r²SCAN + one-dimensional multiphonon theory with HSE06 coupling predicts that Hf-site Ir in baddeleyite-type HfO2 (net spin moment: 0 μB for charge -1, 1 μB for charge -2) (remark: a lower electronic state was found; one charge is never the lowest (negative U); the carrier changes its orbital on the way; one vibration describes it poorly; the host also self-traps holes; from an extrapolated curve; other routes probably dominate; such values missed their lab check badly, and real capture can be far faster) has a direct multiphonon capture cross-section at 300 K (hole capture at charge -2) of 6.3e-17 cm².
HSE06 + one-dimensional multiphonon theory gives a vacancy of N next to interstitial H in wurtzite GaN (P63mc) (net spin 1 μB at charge +1 and 0 μB at charge 0) (remark: one charge is never the lowest (negative U); from an extrapolated curve; near or past the s-wave limit, so it only shows fast capture; such values missed their lab check badly, and real capture can be far faster) a direct multiphonon capture cross-section at 300 K (electron capture at charge +1) of 6.9e-13 cm², a direct multiphonon capture cross-section at 150 K (electron capture at charge +1) of 1.6e-12 cm², a direct multiphonon capture cross-section at 450 K (electron capture at charge +1) of 4.1e-13 cm², a direct multiphonon capture coefficient at 300 K (electron capture at charge +1) of 1.8e-05 cm³/s and an activation energy of the capture cross-section near 300 K (electron capture at charge +1) of -0.03 eV.
HSE06 + one-dimensional multiphonon theory predicts that substitutional S neighboring substitutional Sn in diamond cubic Si (Fd-3m) (net spin moment: 1 μB for charge +1, 0 μB for charge 0) (remark: from an extrapolated curve; other routes probably dominate; such values missed their lab check badly, and real capture can be far faster) has a direct multiphonon capture cross-section at 300 K (electron capture at charge +1) of 3.1e-16 cm², a direct multiphonon capture cross-section at 150 K (electron capture at charge +1) of 2.2e-16 cm², a direct multiphonon capture cross-section at 450 K (electron capture at charge +1) of 5.1e-16 cm², a direct multiphonon capture coefficient at 300 K (electron capture at charge +1) of 6.4e-09 cm³/s and an activation energy of the capture cross-section near 300 K (electron capture at charge +1) of 0.03 eV.
HSE06 + one-dimensional multiphonon theory predicts that B on Si's site in α-quartz SiO2 (P3221) (net spin 2 μB at charge +1 and 1 μB at charge 0, in a metastable form at charge 0) (remark: the same atoms are lower as another defect; the carrier changes its orbital on the way; from an extrapolated curve; such values missed their lab check badly, and real capture can be far faster) has a direct multiphonon capture cross-section at 300 K (hole capture at charge 0) of 1.3e-16 cm², a direct multiphonon capture cross-section at 150 K (hole capture at charge 0) of 9.5e-17 cm², a direct multiphonon capture cross-section at 450 K (hole capture at charge 0) of 1.7e-16 cm², a direct multiphonon capture coefficient at 300 K (hole capture at charge 0) of 7.6e-10 cm³/s and an activation energy of the capture cross-section near 300 K (hole capture at charge 0) of 0.02 eV.
HSE06 + one-dimensional multiphonon theory gives the C vacancy in 4H-SiC (k configuration on the C sublattice, M(q = 0) = 0 μ_B, M(q = -1) = 1 μ_B) (remark: one charge is never the lowest (negative U); the carrier changes its orbital on the way; from an extrapolated curve; such values missed their lab check badly, and real capture can be far faster) a direct multiphonon capture cross-section at 300 K (electron capture at charge 0) of 7.9e-17 cm², a direct multiphonon capture cross-section at 150 K (electron capture at charge 0) of 1.2e-16 cm², a direct multiphonon capture cross-section at 450 K (electron capture at charge 0) of 6e-17 cm², a direct multiphonon capture coefficient at 300 K (electron capture at charge 0) of 1.5e-09 cm³/s and an activation energy of the capture cross-section near 300 K (electron capture at charge 0) of -0.02 eV.
HISS + one-dimensional multiphonon theory with HSE06 coupling predicts that antisite Zn on the Ga sublattice neighboring the O vacancy in ZnGaInO4 (P2/m) (cation-ordered cell, O site with 2 Ga + 2 Zn neighbours and average bond length 1.99 Å, M = 1 μB at charge 0, M = 0 μB at charge -1) (remark: one charge is never the lowest (negative U); such values missed their lab check badly, and real capture can be far faster) has a direct multiphonon capture cross-section at 300 K (electron capture at charge 0) of 5.5e-15 cm².
HISS + one-dimensional multiphonon theory with HSE06 coupling gives As on N's site in β-Si3N4 (P63/m) (on the N site with 3 Si neighbours at a mean 1.74 Å, net spin 1 μB at charge -1 and 0 μB at charge -2, in a metastable form at charge -2) (remark: one charge is never the lowest (negative U); such values missed their lab check badly, and real capture can be far faster) a direct multiphonon capture cross-section at 300 K (electron capture at charge -1) of 1e-18 cm².